Computed values

Formula	Case	Functional	Remark	Result
clean Mo(110) surface	tetrakis(dimethylamido)molybdenum adsorbed, simulation cell cross-section 1.12 nm²	transition-state theory on optB88-vdW//r2SCAN+rVV10	not checked against measurements; the adsorbed molecule has a nearly broken bond	Arrhenius E_des for intact molecular desorption at 250 °C 3.84 eV; log10 of the rate coefficient for molecular desorption in s⁻¹ at 150 °C -23.6; log10 of the rate coefficient for molecular desorption in s⁻¹ at 250 °C -14.8; log10 of the rate coefficient for molecular desorption in s⁻¹ at 350 °C -8.9; log10 of the rate coefficient for molecular desorption in s⁻¹ at 450 °C -4.6
amorphous SiO₂ with 4.1 OH/nm²	Mo(CO)6 adsorbed on a full inhibitor layer of butanoic acid (bound by nPrCOOH + OH* → C4H7O2* + H2O; 3.4 per nm²), less one molecule per cell,, simulation cell cross-section 1.45 nm²	transition-state theory on optB88-vdW//r2SCAN+rVV10	not checked against measurements; one patch of a glass that a learned potential made; the slab has a lower form; with estimated vibrations	Arrhenius E_des for intact molecular desorption at 250 °C 0.78 eV; log10 of the rate coefficient for molecular desorption in s⁻¹ at 150 °C 7.2; log10 of the rate coefficient for molecular desorption in s⁻¹ at 250 °C 8.9; log10 of the rate coefficient for molecular desorption in s⁻¹ at 350 °C 10.1
amorphous Ta2O5 with 4.7 OH per nm²	tricarbonyl(trimethylenemethane)ruthenium adsorbed on a full inhibitor layer of acetylacetone (enol) (bound by Hacac + OH* → C5H7O2* + H2O; 3.1 per nm²), less one molecule per cell,, 1.27 nm² cell	transition-state theory on ωB97M-V//r2SCAN+rVV10	not checked against measurements; one patch of a glass that a learned potential made; the slab has a lower form; with estimated vibrations	Arrhenius E_des for intact molecular desorption at 250 °C 0.77 eV; log10 of the rate coefficient for molecular desorption in s⁻¹ at 150 °C 8.4; log10 of the rate coefficient for molecular desorption in s⁻¹ at 250 °C 10.2; log10 of the rate coefficient for molecular desorption in s⁻¹ at 350 °C 11.3
bare Ru(0001)	HfCl4 adsorbed on a full inhibitor layer of acetylacetone (enol) (bound by Hacac → C5H7O2* + ½ H2; 2.5 per nm²), 1.57 nm² cell	transition-state theory on r2SCAN+rVV10	not checked against measurements; with estimated vibrations	Arrhenius E_des for intact molecular desorption at 250 °C 1.27 eV; log₁₀ of the Arrhenius prefactor for desorption of the intact molecule, in s⁻¹, at 250 °C 17.6; log10 of the rate coefficient for molecular desorption in s⁻¹ at 150 °C 2.5; log10 of the rate coefficient for molecular desorption in s⁻¹ at 250 °C 5.4; log10 of the rate coefficient for molecular desorption in s⁻¹ at 350 °C 7.3
amorphous HfO₂ with 6.7 OH/nm²	(cyclopentadienyl)tris(dimethylamido)hafnium adsorbed on a full inhibitor layer of (dimethylamino)trimethylsilane (bound by SiMe3(NMe2) + H* → SiC3H9* + C2H7N; 2.5 per nm²), less one molecule per cell,, simulation cell cross-section 1.19 nm²	transition-state theory on r2SCAN+rVV10	not checked against measurements; one patch of a glass that a learned potential made; with estimated vibrations	Arrhenius E_des for intact molecular desorption at 250 °C 1.02 eV; log₁₀ of the Arrhenius prefactor for desorption of the intact molecule, in s⁻¹, at 250 °C 19.1; log10 of the rate coefficient for molecular desorption in s⁻¹ at 150 °C 6.9; log10 of the rate coefficient for molecular desorption in s⁻¹ at 250 °C 9.3; log10 of the rate coefficient for molecular desorption in s⁻¹ at 350 °C 10.8
bare (100)-oriented Ge surface reconstructed into a p(2×2) pattern of tilted dimers	PCl3 adsorbed, simulation cell cross-section 1.28 nm²	transition-state theory on optB88-vdW//r2SCAN+rVV10	not checked against measurements	Arrhenius E_des for intact molecular desorption at 250 °C 0.67 eV; log10 of the rate coefficient for molecular desorption in s⁻¹ at 150 °C 8.7; log10 of the rate coefficient for molecular desorption in s⁻¹ at 250 °C 10.2; log10 of the rate coefficient for molecular desorption in s⁻¹ at 350 °C 11.3; log10 of the rate coefficient for molecular desorption in s⁻¹ at 450 °C 12.0
amorphous Si₃N₄, surface groups: 4.3 NH₂/nm² + 4.3 NH/nm²	benzoic acid adsorbed, simulation cell cross-section 1.16 nm²	transition-state theory on r2SCAN+rVV10	not checked against measurements; one patch of a glass that a learned potential made; the slab has a lower form	Arrhenius E_des for intact molecular desorption at 250 °C 1.13 eV; log₁₀ of the Arrhenius prefactor for desorption of the intact molecule, in s⁻¹, at 250 °C 18.3; log10 of the rate coefficient for molecular desorption in s⁻¹ at 150 °C 4.8; log10 of the rate coefficient for molecular desorption in s⁻¹ at 250 °C 7.4; log10 of the rate coefficient for molecular desorption in s⁻¹ at 350 °C 9.1; log10 of the rate coefficient for molecular desorption in s⁻¹ at 450 °C 10.4
clean (100)-oriented TiN surface	MoCl5 adsorbed on a full inhibitor layer of 1,3-dimethylimidazol-2-ylidene (bound by IMe → C5H7N2* + ½ H2; 3.4 per nm²), less one molecule per cell,, simulation cell cross-section 1.78 nm²	transition-state theory on rev-vdW-DF2//r2SCAN+rVV10	not checked against measurements; its electronic state is in doubt; with estimated vibrations	Arrhenius E_des for intact molecular desorption at 400 °C 4.97 eV; log10 of the rate coefficient for molecular desorption in s⁻¹ at 250 °C -28.6; log10 of the rate coefficient for molecular desorption in s⁻¹ at 400 °C -18.0; log10 of the rate coefficient for molecular desorption in s⁻¹ at 550 °C -11.2
4H-SiC(0001) with 1 ML of H (one atop each surface Si)	bis(ethylcyclopentadienyl)ruthenium adsorbed, simulation cell cross-section 0.98 nm²	transition-state theory on HSE06-D3(BJ)//r2SCAN+rVV10	not checked against measurements; crowded by its periodic images; on the hexagonally stacked one of this polytype's two terraces	Arrhenius E_des for intact molecular desorption at 250 °C 0.72 eV; log10 of the rate coefficient for molecular desorption in s⁻¹ at 150 °C 8.2; log10 of the rate coefficient for molecular desorption in s⁻¹ at 250 °C 9.8; log10 of the rate coefficient for molecular desorption in s⁻¹ at 350 °C 10.9; log10 of the rate coefficient for molecular desorption in s⁻¹ at 450 °C 11.7
amorphous Al₂O₃ with 7.2 OH/nm²	isopropoxodimethylaluminium adsorbed on a full inhibitor layer of (dimethylamino)trimethylsilane (bound by SiMe3(NMe2) + H* → SiC3H9* + C2H7N; 2.7 per nm²), simulation cell cross-section 1.11 nm²	transition-state theory on HSE06-D3(BJ)//r2SCAN+rVV10	not checked against measurements; one patch of a glass that a learned potential made; the slab has a lower form; with estimated vibrations	Arrhenius E_des for intact molecular desorption at 250 °C 1.23 eV; log10 of the rate coefficient for molecular desorption in s⁻¹ at 150 °C 8.5; log10 of the rate coefficient for molecular desorption in s⁻¹ at 250 °C 11.3
clean W(110) surface	HfCl4 adsorbed on a full inhibitor layer of butanoic acid (bound by nPrCOOH → C4H7O* + O* + ½ H2; 4.0 per nm²), less one molecule per cell,, simulation cell cross-section 1.48 nm²	transition-state theory on r2SCAN+rVV10	not checked against measurements; with estimated vibrations	Arrhenius E_des for intact molecular desorption at 250 °C 2.02 eV; log₁₀ of the Arrhenius prefactor for desorption of the intact molecule, in s⁻¹, at 250 °C 18.3; log10 of the rate coefficient for molecular desorption in s⁻¹ at 150 °C -5.7; log10 of the rate coefficient for molecular desorption in s⁻¹ at 250 °C -1.1; log10 of the rate coefficient for molecular desorption in s⁻¹ at 350 °C 2.0
hydroxylated m-ZrO₂(1̄11) with 4.5 × 10¹⁴ bridging OH/cm²	bis(ethylbenzene)molybdenum adsorbed, simulation cell cross-section 1.33 nm²	transition-state theory on HSE06-D3(BJ)//r2SCAN+rVV10	not checked against measurements	Arrhenius E_des for intact molecular desorption at 250 °C 1.31 eV; log10 of the rate coefficient for molecular desorption in s⁻¹ at 150 °C 2.9; log10 of the rate coefficient for molecular desorption in s⁻¹ at 250 °C 5.9; log10 of the rate coefficient for molecular desorption in s⁻¹ at 350 °C 7.9; log10 of the rate coefficient for molecular desorption in s⁻¹ at 450 °C 9.4
clean Cu(111) surface	bis(ethylcyclopentadienyl)ruthenium adsorbed on a full inhibitor layer of pyrrole (bound by pyrrole → C4H4N* + ½ H2; 4.0 per nm²), less one molecule per cell,, simulation cell cross-section 1.48 nm²	transition-state theory on r2SCAN+rVV10	not checked against measurements; with estimated vibrations	Arrhenius E_des for intact molecular desorption at 250 °C 1.00 eV; log₁₀ of the Arrhenius prefactor for desorption of the intact molecule, in s⁻¹, at 250 °C 18.2; log10 of the rate coefficient for molecular desorption in s⁻¹ at 150 °C 6.4; log10 of the rate coefficient for molecular desorption in s⁻¹ at 250 °C 8.7; log10 of the rate coefficient for molecular desorption in s⁻¹ at 350 °C 10.2
amorphous Si₂N₂O slab bearing NH₂ (1.7 nm⁻²), OH (3.4 nm⁻²) and NH (3.4 nm⁻²)	methylsilane adsorbed, simulation cell cross-section 1.18 nm²	transition-state theory on HSE06-D3(BJ)//r2SCAN+rVV10	not checked against measurements; one patch of a glass that a learned potential made; the slab has a lower form	Arrhenius E_des for intact molecular desorption at 250 °C 0.36 eV; log10 of the rate coefficient for molecular desorption in s⁻¹ at 150 °C 10.7; log10 of the rate coefficient for molecular desorption in s⁻¹ at 250 °C 11.6; log10 of the rate coefficient for molecular desorption in s⁻¹ at 350 °C 12.1; log10 of the rate coefficient for molecular desorption in s⁻¹ at 450 °C 12.5
amorphous WO3 with 4.1 OH per nm² (a model of tungsten's native oxide)	bis(ethylcyclopentadienyl)ruthenium adsorbed on a full inhibitor layer of (dimethylamino)trimethylsilane (bound by SiMe3(NMe2) + H* → SiC3H9* + C2H7N; 2.7 per nm²), less one molecule per cell,, 1.46 nm² cell	transition-state theory on optB88-vdW//r2SCAN+rVV10	not checked against measurements; one patch of a glass that a learned potential made; with estimated vibrations	Arrhenius E_des for intact molecular desorption at 250 °C 1.07 eV; log10 of the rate coefficient for molecular desorption in s⁻¹ at 150 °C 5.5; log10 of the rate coefficient for molecular desorption in s⁻¹ at 250 °C 8.0; log10 of the rate coefficient for molecular desorption in s⁻¹ at 350 °C 9.6
amorphous TiO₂ with 4.1 OH/nm²	TiCl4 adsorbed on a full inhibitor layer of aniline (bound by aniline + OH* → C6H6N* + H2O; 2.7 per nm²), simulation cell cross-section 1.46 nm²	transition-state theory on HSE06-D3(BJ)//r2SCAN+rVV10	not checked against measurements; one patch of a glass that a learned potential made; with estimated vibrations	Arrhenius E_des for intact molecular desorption at 250 °C 2.20 eV; log10 of the rate coefficient for molecular desorption in s⁻¹ at 150 °C -9.9; log10 of the rate coefficient for molecular desorption in s⁻¹ at 250 °C -4.9; log10 of the rate coefficient for molecular desorption in s⁻¹ at 350 °C -1.5